Computed values

crystal & symmetry & method & result \\
\hline
KNa2VO4 & #121 & vdW-DF3-opt2 & single-crystal elastic constant C33 43.95 GPa; single-crystal elastic constant C44 20.96 GPa; isotropic Poisson ratio (VRH) 0.320; polycrystalline longitudinal sound velocity 5.038 km s⁻¹; speed of sound (shear waves, polycrystal) 2.594 km s⁻¹; elastic Debye temperature θD 350.3 K \\
Rb2SF4Br2 & #139 & vdW-DF3-opt2 & single-crystal elastic constant C33 27.58 GPa; single-crystal elastic constant C44 1.48 GPa; isotropic Poisson ratio (VRH) 0.400; polycrystalline longitudinal sound velocity 2.644 km s⁻¹; speed of sound (shear waves, polycrystal) 1.079 km s⁻¹; elastic Debye temperature θD 125.7 K \\
LaCu2AsP & I4mm & PBEsol & single-crystal elastic constant C33 129.4 GPa; single-crystal elastic constant C44 42.86 GPa; ħω_p (directional average) 4.487 eV; ab-plane unscreened plasma frequency 3.583 eV; Drude plasma energy ħω_p along the c axis 5.892 eV; orientation-averaged ρλ product 17.35 10⁻¹⁶ Ω m² \\
K2CaMgP2 & #115 & PBEsol & single-crystal elastic constant C33 47.85 GPa; single-crystal elastic constant C44 11.31 GPa; isotropic Poisson ratio (VRH) 0.261; polycrystalline longitudinal sound velocity 5.018 km s⁻¹; speed of sound (shear waves, polycrystal) 2.855 km s⁻¹; elastic Debye temperature θD 313.9 K \\
ZrRuNiSi2 & #119 & PBEsol & single-crystal elastic constant C33 340.0 GPa; single-crystal elastic constant C44 97.41 GPa; ħω_p (directional average) 4.581 eV; ab-plane unscreened plasma frequency 3.956 eV; Drude plasma energy ħω_p along the c axis 5.627 eV; orientation-averaged ρλ product 12.29 10⁻¹⁶ Ω m² \\
Zr5VC6 & P-3m1 & PBEsol & single-crystal elastic constant C33 454.4 GPa; single-crystal elastic constant C44 182.0 GPa; isotropic Poisson ratio (VRH) 0.218; polycrystalline longitudinal sound velocity 8.427 km s⁻¹; speed of sound (shear waves, polycrystal) 5.057 km s⁻¹; elastic Debye temperature θD 726.9 K \\
Ti3Nb3C4Si2 & #156 & PBEsol & single-crystal elastic constant C33 346.4 GPa; single-crystal elastic constant C44 178.2 GPa; isotropic Poisson ratio (VRH) 0.235; polycrystalline longitudinal sound velocity 8.238 km s⁻¹; speed of sound (shear waves, polycrystal) 4.846 km s⁻¹; elastic Debye temperature θD 693.0 K \\
RbAuH3 & I4/mmm & PBEsol & single-crystal elastic constant C33 34.14 GPa; single-crystal elastic constant C44 13.52 GPa; Γ-point frequency of the computational cell's topmost phonon branch 1885 cm-1; isotropic Poisson ratio (VRH) 0.238; polycrystalline longitudinal sound velocity 2.311 km s⁻¹; speed of sound (shear waves, polycrystal) 1.356 km s⁻¹ \\
ZrNbSi2Sb2 & #99 & HSE06 & single-crystal elastic constant C33 264.0 GPa; single-crystal elastic constant C44 114.3 GPa; isotropic Poisson ratio (VRH) 0.191; polycrystalline longitudinal sound velocity 6.188 km s⁻¹; speed of sound (shear waves, polycrystal) 3.825 km s⁻¹; elastic Debye temperature θD 470.9 K \\
SrCu2GeP & #107 & PBEsol & single-crystal elastic constant C33 154.7 GPa; single-crystal elastic constant C44 71.73 GPa; ħω_p (directional average) 4.529 eV; ab-plane unscreened plasma frequency 4.771 eV; Drude plasma energy ħω_p along the c axis 4.002 eV; orientation-averaged ρλ product 18.20 10⁻¹⁶ Ω m² \\
ordered Hf0.5Zr0.5S1.5Te0.5 & #156 & optB88-vdW & single-crystal elastic constant C33 42.73 GPa; single-crystal elastic constant C44 11.05 GPa; isotropic Poisson ratio (VRH) 0.239 \\
MoTi5C4Si2 & #156 & PBEsol & single-crystal elastic constant C33 378.5 GPa; single-crystal elastic constant C44 180.3 GPa; isotropic Poisson ratio (VRH) 0.211; polycrystalline longitudinal sound velocity 8.878 km s⁻¹; speed of sound (shear waves, polycrystal) 5.371 km s⁻¹; elastic Debye temperature θD 779.2 K \\